MACE-MPA-0 (machine-learned potential) run on (11-20)-oriented La1 O3 Y1 surface (space group P-3m1, #164), 5.6 Å film (remark: doubtful: the cell's symmetry or starting geometry may have kept it from a lower structure) finished: surface energy per unit area = 1.19 J/m^2
GGA-PBE run on (100)-oriented Ge1 O4 Ti1 surface (space group Pmn2_1, #31), 8.7 Å film (remark: doubtful: it includes the strain energy of another functional's geometry) finished: surface energy per unit area = 1.37 J/m^2
GGA-PBE run on gamma-TiAl (space group P4/mmm), (110) surface, 6.0 Å film finished: workfunction = 4.05 eV
MACE-MPA-0 (machine-learned potential) run on O1 Pd2 Se1 (space group Fmmm, #69) finished: Voigt–Reuss–Hill shear modulus = 18.52 GPa, Hill-averaged Young's modulus = 52.36 GPa, highest phonon frequency at q = 0 for the cell used in the calculation = 376.0 cm⁻¹, formation energy referenced to the P42/mmc phases of PdO and PdSe = 177.6 meV/atom, VRH Poisson's ratio = 0.413, speed of sound (longitudinal, polycrystalline) = 4.066 km/s